Calculated properties

Experiment gives RuSi (phase not stated) a formation enthalpy of -67 kJ/mol, or -0.347 eV/atom (298 K). With TPSS, we obtain for CsCl-type RuSi a formation energy from the elements of -0.71 eV per atom.

With DFT (PBEsol), we obtain for Mo6SbS8 (R-3) a formation energy from the elements of -0.70 eV per atom.

Calculations on SrFeB3O7 (#67) with PBE+U yield a formation energy from the elements of -2.77 eV per atom.

In the lab, BaSrTiO4 (phase not stated) shows a formation enthalpy of -2276.1 kJ/mol, or -3.37 eV/atom. With r2SCAN meta-GGA, we obtain for BaSrTiO4 (#107) a formation energy from the elements of -3.31 eV per atom.

Calculations on Sr2TiRuO6 (#87) with DFT (PBEsol) yield a formation energy from the elements of -2.60 eV per atom.

With DFT (PBEsol), we obtain for KTiOSe (Pmm2) a formation energy from the elements of -1.56 eV per atom.

Calculations on PtSe (#194) with SCAN (remark: doubtful: it includes the strain energy of another functional's geometry) yield a formation energy from the elements of -0.04 eV per atom.

Calculations on Rb5NaSe3 (P-62m) with DFT (PBE) yield a formation energy from the elements of -0.93 eV per atom.